BaCu2Sb2 (space group P4/nmm) / r²SCAN+D3(BJ) / density of states within about 0.2 eV of the Fermi energy: 0.342 states/eV per atom
Cd2Si (space group Fm-3m) / DFT-HSE06 / density of states within about 0.2 eV of the Fermi energy: 0.147 states/eV per atom
Ag8Ge (space group I4/mmm), lattice fixed to that of Pd8Ge / DFT-PBEsol / density of states within about 0.2 eV of the Fermi energy: 0.238 states/eV per atom / Voigt–Reuss–Hill shear modulus: 52.91 GPa / E_Hill: 147.8 GPa / elastic tensor component C11: 350.3 GPa / elastic tensor component C12: 150.1 GPa / elastic tensor component C13: 218.7 GPa
LaIrAs (space group I41md) / DFT-PBEsol (remark: doubtful: the average over energy may be far from the value at the Fermi level itself, and can even change the other way) / density of states within about 0.2 eV of the Fermi energy: 0.575 states/eV per atom
Ti5Al2C3 MAX phase, under biaxial strain of -2% in the (11-20) plane / r²SCAN+rVV10 / density of states within about 0.2 eV of the Fermi energy: 0.307 states/eV per atom
Li3AuF6 (space group R3) / DFT-r2SCAN (remark: doubtful: a missing or small moment may come from starting with too little spin, or none) / density of states within about 0.2 eV of the Fermi energy: 1.032 states/eV per atom
Cd2Al (space group Immm) / WC / density of states within about 0.2 eV of the Fermi energy: 0.343 states/eV per atom / ⟨vF⟩: 12.50 10⁵ m/s / Voigt–Reuss–Hill shear modulus: 16.63 GPa / E_Hill: 46.29 GPa / isotropic Poisson ratio (VRH): 0.391 / speed of sound (longitudinal, polycrystalline): 3.610 km/s
Ge (space group Pm-3n) / DFT-r2SCAN (remark: doubtful: the k-mesh, or the interpolation on it, may be too coarse) / density of states within about 0.2 eV of the Fermi energy: 0.461 states/eV per atom
In2CoSn (space group F-43m) / rev-vdW-DF2 / density of states within about 0.2 eV of the Fermi energy: 1.050 states/eV per atom / ⟨vF⟩: 3.891 10⁵ m/s
MgHg2S3 (space group P-3m1) / SCAN+rVV10 (remark: doubtful: the average over energy may be far from the value at the Fermi level itself, and can even change the other way) / density of states within about 0.2 eV of the Fermi energy: 0.299 states/eV per atom
NiSi (space group Pmmn), strained +1.2% in shear between [100] and [001] / vdW-DF-cx / density of states within about 0.2 eV of the Fermi energy: 0.276 states/eV per atom / ⟨vF⟩: 5.862 10⁵ m/s
Fe5Co2Ni (space group R3m), +3.6% equibiaxial strain in (0001), other strain components zero / DFT-PBEsol / density of states within about 0.2 eV of the Fermi energy: 1.066 states/eV per atom / spin polarisation of the electronic states near the Fermi level: -67.95 % / maximum spin magnetic moment on a single atom: 2.721 μ_B / E(ε) − E(0): 42.01 meV/atom / avg. in-plane stress (+ = tension): 15.42 GPa
TiTaMo5 (space group Fmm2) / BEEF-vdW / density of states within about 0.2 eV of the Fermi energy: 0.834 states/eV per atom
CoRu2Ni2 (space group I4mm) / DFT-HSE06 / density of states within about 0.2 eV of the Fermi energy: 0.385 states/eV per atom / spin polarisation of the electronic states near the Fermi level: -4.25 % / maximum spin magnetic moment on a single atom: 2.137 μ_B
Fe7Co (space group I4/mmm) / DFT (LDA) / density of states within about 0.2 eV of the Fermi energy: 0.990 states/eV per atom / spin polarisation of the electronic states near the Fermi level: 26.27 % / maximum spin magnetic moment on a single atom: 2.235 μ_B / MAE (positive for easy axis): -0.007 meV/atom / K_MCA (> 0 for an easy axis): -0.100 MJ/m³ / orbital contribution to the magnetic moment of the most magnetic element: 0.035 μ_B
Ag7Cu (space group P4/mmm), under biaxial strain of -2% in the (110) plane / DFT-r2SCAN / density of states within about 0.2 eV of the Fermi energy: 0.263 states/eV per atom / E(ε) − E(0): 5.729 meV/atom / avg. in-plane stress (+ = tension): -2.859 GPa